Computed values

optB88-vdW predicts that ordered GeS1.75Te0.25 (R3m) has an electronic density of states near the Fermi level (within about 0.4 eV) of 0.295 states/eV per atom.
rev-vdW-DF2 gives LaCr2SiGeC (P4mm) an electronic density of states near the Fermi level (within about 0.4 eV) of 0.738 states/eV per atom, a degree of spin polarisation around EF of 4.97 % and a largest local magnetic moment (spin contribution) of 1.127 Bohr magnetons.
r2SCAN meta-GGA gives MgHf2In (C2/m) an electronic density of states near the Fermi level (within about 0.4 eV) of 0.767 states/eV per atom and a frequency of the highest optical mode at Γ in the computed cell of 271.8 1/cm.
HSE06 hybrid DFT gives ordered Hf0.5Zr0.5MnFeP2 (C222) an electronic density of states near the Fermi level (within about 0.4 eV) of 0.288 states/eV per atom, a GH of 144.5 GPa, a Hill-averaged Young's modulus of 360.0 GPa, a frequency of the highest optical mode at Γ in the computed cell of 486.6 1/cm, an enthalpy of mixing ΔH_mix from the I-4m2 end members ZrMnFeP2 and HfMnFeP2 of 0.542 meV atom⁻¹ and an isotropic Poisson ratio (VRH) of 0.246.
rVV10 predicts that TiMo3S4Te4 (P3m1) (+1% uniaxial strain along [11-20], other dimensions held) has an electronic density of states near the Fermi level (within about 0.4 eV) of 0.399 states/eV per atom, a ΔE vs. the undeformed cell of 0.788 meV atom⁻¹ and a uniaxial tensile stress (negative in compression) of 1.137 GPa.
TM predicts that TaCu3 (P4/mmm) (on the lattice of FeCu3) has an electronic density of states near the Fermi level (within about 0.4 eV) of 1.265 states/eV per atom.
vdW-DF2 predicts that LaYSc2Au4In4 (C2/m) has an electronic density of states near the Fermi level (within about 0.4 eV) of 0.730 states/eV per atom.
v2-sregTM predicts that SnGe8Pb3 (Pmm2) has an electronic density of states near the Fermi level (within about 0.4 eV) of 0.163 states/eV per atom.
DFT (PBEsol) gives Hf3ScCo2 (Fmm2) an electronic density of states near the Fermi level (within about 0.4 eV) of 1.062 states/eV per atom, a frequency of the highest optical mode at Γ in the computed cell of 241.1 1/cm and an enthalpy of mixing ΔH_mix from the I4/mcm end members Sc2Co and Hf2Co of 17.07 meV atom⁻¹.
optB88-vdW predicts that CaMgAu2 (C2/m) has an electronic density of states near the Fermi level (within about 0.4 eV) of 0.427 states/eV per atom.
HISS gives V7Cr (P-4m2) an electronic density of states near the Fermi level (within about 0.4 eV) of 0.572 states/eV per atom, a frequency of the highest optical mode at Γ in the computed cell of 357.2 1/cm and an enthalpy of mixing ΔH_mix with respect to pure Pm-3n chromium and Pm-3n vanadium of -47.17 meV atom⁻¹.
MS-PBEl predicts that LuB (P21/m) has an electronic density of states near the Fermi level (within about 0.4 eV) of 0.577 states/eV per atom.